compound, case, method, remark, static sublimation energy (no vibrations) [kJ/mol], sublimation enthalpy at 298 K (estimated as the static energy minus 2RT) [kJ/mol], energy to separate the crystal into unrelaxed molecules [kJ/mol], energy change of a free molecule on relaxing from its shape in the crystal [kJ/mol]
solid Hf(C16H34N2O2)(OiPr)2 (C16H34N2O2 has SMILES CN(CCN(C)CC([O-])C(C)(C)C)CC([O-])C(C)(C)C), "molecular crystal, space group P-1, 2 formula units per primitive cell, hypothetical packing copied from the Ti analogue", rev-vdW-DF2, this method missed its lab check on differences between like compounds; this functional's sublimation energies depend on the pseudopotentials, 140.9, 135.9, 147.7, -6.8